TiNb (Cmmm)
functional: DFT (PBE)
longest Ti bond length in the first coordination shell: 2.837 Å

ordered Hf$_{0.5}$Ti$_{0.5}$O$_2$ (Pc), (010) plane strained biaxially by -0.5%
functional: DFT (PBEsol)
longest Ti bond length in the first coordination shell: 2.166 Å
strain component in the direction normal to (010): 0.503 %

ordered Hf$_{0.125}$Ti$_{0.875}$Si (Pm), (001) plane strained biaxially by -1.5%
functional: DFT (PBEsol)
longest Ti bond length in the first coordination shell: 2.794 Å
strain component in the direction normal to (001): 1.373 %

ordered SrHf$_{0.5}$Ti$_{0.5}$O$_3$ (Pmm2), (010) plane strained biaxially by +1.5%
functional: r2SCAN meta-GGA
longest Ti bond length in the first coordination shell: 2.285 Å
strain component in the direction normal to (010): -0.833 %

ordered PbZr$_{0.5}$Ti$_{0.5}$O$_3$ (Pmm2), (010) plane strained biaxially by -1.2%
functional: DFT (PBE)
longest Ti bond length in the first coordination shell: 2.032 Å
strain component in the direction normal to (010): 0.849 %

TiNb$_2$N$_3$ (C2/m), (001) plane strained biaxially by +0.5%
functional: DFT (PBEsol)
longest Ti bond length in the first coordination shell: 2.129 Å
strain component in the direction normal to (001): -0.394 %

HfTi$_2$VSi$_4$ (Pmm2), under an applied pressure of 8 GPa
functional: r2SCAN meta-GGA
longest Ti bond length in the first coordination shell: 3.160 Å
volume change: -5.383 %

TaTi$_3$Si$_4$ (Pmmm), (001) plane strained biaxially by +1.6%
functional: r2SCAN meta-GGA
longest Ti bond length in the first coordination shell: 2.923 Å
strain component in the direction normal to (001): -1.525 %